Calculated properties

CH2NH* dissociation into CH2* and NH* on Ru(10-11) by optB88-vdW//rev-vdW-DF2 (remark: not checked against measurements) -> reaction energy (each species adsorbed separately) -0.68 eV